Simulation summary

formula  system  theory  remark  formation energy relative to H2(g) [eV]  adsorption energy relative to that on the clean surface (positive = destabilized) [eV]
atomic hydrogen adsorbed on ruthenium (0001) with iodine preadsorbed at 5.9 atoms/nm²  lateral cell area: 1.02 nm²  rev-vdW-DF2  this method missed its lab check on clean surfaces  -0.36  0.25